bare Co(0001), H2O adsorbed on a full inhibitor layer of aniline (bound by aniline → C6H6N* + ½ H2; 2.0 per nm²), 1.47 nm² cell by rev-vdW-DF2//r²SCAN+rVV10 (remark: r2SCAN+rVV10 missed its lab check on layers' densities and losses; includes a rearrangement of the surface) → ΔE_ads for the molecularly adsorbed state (negative = stable) -0.48 eV
amorphous Al2O3 with 7.2 OH per nm², MoCl5 adsorbed on a full inhibitor layer of butyl(dimethylamino)dimethylsilane (bound by SiMe2(nBu)(NMe2) + H* → SiC6H15* + C2H7N; 2.7 per nm²), less one molecule per cell,, 1.11 nm² cell by optB88-vdW//r²SCAN+rVV10 (remark: not checked against measurements; one patch of a glass that a learned potential made; the reference layer relaxed to a lower form; the slab has a lower form) → ΔE_ads for the molecularly adsorbed state (negative = stable) -1.28 eV
bare Ru(0001), trimethylaluminium adsorbed on a full inhibitor layer of bis(dimethylamino)dimethylsilane (bound by SiMe2(NMe2)2 → SiC6H17N2* + ½ H2; 1.9 per nm²), less one molecule per cell,, 1.57 nm² cell by r²SCAN+rVV10 (remark: not checked against measurements) → ΔE_ads for the molecularly adsorbed state (negative = stable) -2.00 eV
chlorine-passivated Si₀.₅Ge₀.₅(100)-(2×1) surface with a single Cl on every dimer atom, SiH4 adsorbed, 1.22 nm² cell by HSE06-D3(BJ)//r²SCAN+rVV10 (remark: not checked against measurements; one random arrangement of the alloy) → ΔE_ads for the molecularly adsorbed state (negative = stable) -0.18 eV
methylated a-SiO₂ (SiOCH model) with 2.8 Si-CH₃ and 1.4 OH per nm², pinacolborane adsorbed, 1.45 nm² cell by r²SCAN+rVV10 (remark: not checked against measurements; one patch of a glass that a learned potential made; the slab may have a lower form) → ΔE_ads for the molecularly adsorbed state (negative = stable) -0.77 eV
bare Mo(110) surface, Mo(C6H6)2 adsorbed on a full inhibitor layer of acetic acid (bound by AcOH → C2H3O* + O* + ½ H2; 3.9 per nm²), 1.54 nm² cell by optB88-vdW//r²SCAN+rVV10 (remark: not checked against measurements; a structure isn't fully relaxed) → ΔE_ads for the molecularly adsorbed state (negative = stable) -1.33 eV
bare W(110), MoCl5 adsorbed on a full inhibitor layer of diethyl disulfide (bound by Et2S2 → 2 C2H5S*; 2.7 per nm²), 1.48 nm² cell by rev-vdW-DF2//r²SCAN+rVV10 (remark: not checked against measurements; the inhibitors move aside, over an unknown barrier) → ΔE_ads for the molecularly adsorbed state (negative = stable) -3.64 eV
bare tetragonal W2N(001), of the β-Mo2N type, H2 adsorbed, 1.46 nm² cell by optB88-vdW//r²SCAN+rVV10 (remark: not checked against measurements; its electronic state is in doubt; the adsorbed molecule has a nearly broken bond; the slab has a lower form) → ΔE_ads for the molecularly adsorbed state (negative = stable) -0.62 eV
bare Cu(111) surface, tricarbonyl(trimethylenemethane)ruthenium adsorbed on a full inhibitor layer of pyridine (bound by pyridine → C5H4N* + ½ H2; 4.7 per nm²), 1.48 nm² cell by rev-vdW-DF2//r²SCAN+rVV10 (remark: not checked against measurements) → ΔE_ads for the molecularly adsorbed state (negative = stable) -0.43 eV
non-crystalline Si₃N₄ with 4.3 surface NH₂ and 4.3 surface NH per square nanometer, Mo(CO)6 adsorbed on a full inhibitor layer of butyltrihydroxysilane (bound by Si(nBu)(OH)3 + NH2* → SiC4H11O3* + NH3; 3.4 per nm²), less one molecule per cell,, 1.16 nm² cell by r²SCAN+rVV10 (remark: not checked against measurements; one patch of a glass that a learned potential made; the reference layer relaxed to a lower form; the slab has a lower form) → ΔE_ads for the molecularly adsorbed state (negative = stable) -0.82 eV
bare TiN(100), (diethylamino)trimethylsilane adsorbed, 1.16 nm² cell by r²SCAN+rVV10 (remark: not checked against measurements) → ΔE_ads for the molecularly adsorbed state (negative = stable) -1.01 eV
Cu₂O(100) with 5.6 bridging OH per 100 Å² (model for the native oxide on copper), bis(ethylcyclopentadienyl)ruthenium adsorbed on a full inhibitor layer of bis(dimethylamino)dimethylsilane (bound by SiMe2(NMe2)2 + H* → SiC4H12N* + C2H7N; 1.4 per nm²), less one molecule per cell,, 1.43 nm² cell by rev-vdW-DF2//r²SCAN+rVV10 (remark: not checked against measurements) → ΔE_ads for the molecularly adsorbed state (negative = stable) -1.05 eV
amorphous TiO2 with 4.1 OH per nm², bis(acetylacetonato)dioxomolybdenum adsorbed, 1.46 nm² cell by r²SCAN+rVV10 (remark: not checked against measurements; a lower, reacted state exists; one patch of a glass that a learned potential made) → ΔE_ads for the molecularly adsorbed state (negative = stable) -1.78 eV